## Si vacancy with added 3 H near the interface of HfO₂ on Si(001), 3.1 Å into the Si from interface 1, the upper (001) face of Si against HfO2
HSE results
remark: one site in one model; includes a wider rearrangement of the stack; its rebonding leaves an atom further out short of a bond; not checked against measurements
passivation energy E_pass vs. molecular H₂ (E_F = E_v + E_g/2 of Si, exothermic if negative): -1.31 eV

## V_O with added H near the a-La₂O₃/a-SiO₂ interface, 0.3 Å into the amorphous SiO2 from interface 1
r²SCAN results
remark: one site in one model; not checked against measurements
reaction energy of passivation with H₂ as the atomic reservoir, E_F at midgap of amorphous La₂O₃ (negative if exothermic): -1.40 eV

## oxygen vacancy with an added hydrogen atom near the interface of monoclinic HfO₂(001) deposited on amorphous SiO₂, 0.5 Å into the monoclinic HfO2 from interface 2
HSE results
remark: one site in one model; includes a wider rearrangement of the stack; not checked against measurements
passivation reaction energy (negative if exothermic) exchanging atoms with H2 molecules (Fermi level at mid-gap of monoclinic HfO2): -0.79 eV

## B on Si's site with added H near the interface of nitrided SiO2 on 4H-SiC(11-20), 1.9 Å into the 4H-SiC from interface 1
HISS results
remark: one site in one model; not checked against measurements
reaction energy of defect passivation against molecular H₂, with the Fermi level half the band gap above the 4H-SiC valence band edge (positive if endothermic, negative if exothermic): -1.08 eV

## V_N–H complex near the Al₂SiO₅/GaN(0001) interface, 1.5 Å into the GaN from interface 1, the Ga face, (0001), of GaN against Al2SiO5
r²SCAN results
remark: one site in one model; the defect moves or rebonds away from this site; includes a wider rearrangement of the stack; the passivant doesn't stay bonded at the defect; its depth differs with its charge; not checked against measurements
final-minus-initial energy of the passivation reaction, exchanging atoms with molecular H₂, at E_F = E_v + E_g/2 of GaN: 0.65 eV

## near-interface Si dangling bond (three N neighbours) with an extra H, Si₃N₄ on polar-face Al₀.₂₅Ga₀.₇₅N, 1.0 Å into the amorphous Si3N4 from interface 2, the N face, (000-1), of Al0.25Ga0.75N against Si3N4
HISS results
remark: one site in one model; a lower structure may be missing; not checked against measurements
final-minus-initial energy of the passivation reaction, exchanging atoms with molecular H₂, at E_F = E_v + E_g/2 of Al₀.₂₅Ga₀.₇₅N: -0.49 eV

## Si vacancy with added 2 H near the interface of HfSiO₄ on Si(001), 3.1 Å into the Si from interface 1, the upper (001) face of Si against HfSiO4
r²SCAN results
remark: one site in one model; includes a wider rearrangement of the stack; the defect moves or rebonds away from this site; not checked against measurements
passivation energy E_pass vs. molecular H₂ (E_F = E_v + E_g/2 of Si, exothermic if negative): -0.41 eV

## regular Si-Si bond with 2 added H atoms near the SiO₂/Si₀.₇₅Ge₀.₂₅(001) interface, Si₀.₇₅Ge₀.₂₅ strained to Si, 1.6 Å into the Si0.75Ge0.25 from interface 1
HSE results
remark: one site in one model; includes a wider rearrangement of the stack; its depth differs with its charge; not checked against measurements
final-minus-initial energy of the passivation reaction, exchanging atoms with molecular H₂, at E_F = E_v + E_g/2 of Si₀.₇₅Ge₀.₂₅: 0.24 eV

## near-interface B–H complex (B on the Si site) in Si₄O₅N₂/Si(001), 7.7 Å into the Si from interface 1
HISS results
remark: one site in one model; not checked against measurements
passivation energy E_pass vs. molecular H₂ (E_F = E_v + E_g/2 of Si, exothermic if negative): 0.31 eV